{"compound": "GeSSe", "space_group": "P3m1", "method": "PBE+D3(BJ)", "remark": "without LO-TO splitting", "highest zone-center phonon [cm-1]": 351}
{"compound": "W2O3Se3", "space_group": "Cmmm", "method": "GGA-PBEsol", "volume [Å³/atom]": 20}
{"compound": "InScO3", "space_group": "R3c", "system": "(0001) in-plane biaxial strain of -1.2%", "method": "GGA-PBEsol", "lattice constant a [Å]": 5.335, "lattice constant c [Å]": 14.59, "density [g/cm³]": 5.755, "mean distance to the nearest neighbour [Å]": 2.060, "shortest distance from Sc to its first shell of neighbours [Å]": 2.046, "longest distance from Sc to its first shell of neighbours [Å]": 2.181}
{"compound": "carbon", "system": "nanosheet, +2.25% in-plane uniaxial strain perpendicular to the shortest lattice vector", "method": "r²SCAN", "energy relative to the unstrained cell [meV/atom]": 13.71, "uniaxial stress, positive in tension [N/m]": 7.725}
{"compound": "purple plague (AuAl2)", "space_group": "Fm-3m", "method": "GGA-PBE", "remark": "without LO-TO splitting", "highest zone-center phonon [cm-1]": 251}
{"compound": "BiPb2ScO6", "space_group": "Fm-3m", "system": "with the lattice vectors of ScPb2TaO6", "method": "GGA-PBE", "theoretical smallest direct gap [eV]": 2.206}
{"compound": "dimolybdenum carbide", "space_group": "Fd-3m", "system": "with the lattice vectors of Ti2C", "method": "RPBE", "density of states within about 0.4 eV of the Fermi level [states/eV per atom]": 0.617}
{"compound": "SnCs4TeS3", "space_group": "Cc", "method": "LDA", "remark": "doubtful", "hole mass (harmonic mean over directions) [m_e]": 2.037}
{"compound": "ZrCoLa2O6", "space_group": "P4/mmm", "method": "GGA-PBEsol", "remark": "doubtful", "density of states within about 0.2 eV of the Fermi level [states/eV per atom]": 0.182, "spin polarisation near the Fermi level [%]": -21.51, "largest spin moment on one atom [μB]": 0.448}
{"compound": "Ti3ZrO8", "space_group": "P2/m", "method": "LDA", "theoretical band gap [eV]": 2.0}
{"compound": "CdZrO2Br2", "space_group": "P4mm", "system": "at 4 GPa", "method": "PBE+D3(BJ)", "change in volume [%]": -8.527}
{"compound": "InNiPtMn", "space_group": "F-43m", "method": "PET-OMat-S (machine-learned potential)", "elastic constant C11 [GPa]": 118.8, "elastic constant C12 [GPa]": 151.1, "elastic constant C44 [GPa]": 63.30}
{"compound": "AlPb2NbO6", "space_group": "Amm2", "system": "Amm2 order with 67% unlike pairs", "method": "GGA-PBE", "formation energy [eV/atom]": -2.1}
{"compound": "NiAl2", "space_group": "Immm", "method": "GGA-PBE", "density of states within about 0.2 eV of the Fermi level [states/eV per atom]": 0.267, "mean Fermi velocity [10⁵ m/s]": 7.723, "Drude plasma energy (mean over directions) [eV]": 5.902, "resistivity times mean free path, ρλ (mean over directions) [10⁻¹⁶ Ω m²]": 12.61}
{"compound": "Al4PAs3", "space_group": "Cm", "method": "PBE+D3(BJ)", "bulk modulus [GPa]": 77}
{"compound": "Ni3Zr2Sr2O8", "space_group": "I4/mmm", "method": "GGA-PBE", "density of states within about 0.4 eV of the Fermi level [states/eV per atom]": 0.512}